DFT results

Crystal, Symmetry, Case, Functional, Remark, Result
dissociation of an isolated GaH(NH3) molecule into Ga(NH3) and H⁻ upon capture of a free electron, -, -, CCSD(T)//ωB97X-D3(BJ), not checked against measurements, thermodynamic threshold (T = 0 K) 2.13 eV
BaRu3Sn6, Cmcm, "r2SCAN structure, axes c < a < b", PBEsol, -, ballistic conductance per unit area across the (001) plane 0.319 ×10¹⁵ S/m²; ballistic conductance per unit area across the (100) plane 0.189 ×10¹⁵ S/m²; ballistic conductance per unit area across the (010) plane 0.0621 ×10¹⁵ S/m²; ballistic conductance per unit area across the (110) plane 0.182 ×10¹⁵ S/m²; ballistic conductance per unit area across the (101) plane 0.301 ×10¹⁵ S/m²; ballistic conductance per unit area across the (011) plane 0.315 ×10¹⁵ S/m²